LAK gives tetragonal AlCu₃Pt₄ (I4/mmm) (remark: doubtful: it includes the strain energy of another functional's geometry) a formation enthalpy of -0.48 eV per atom.
rVV10 gives C5H10CdN4O4S2 (P212121) (at 2 GPa) (remark: without LO-TO splitting) a highest-frequency Γ mode without LO–TO splitting of 3444 cm^-1.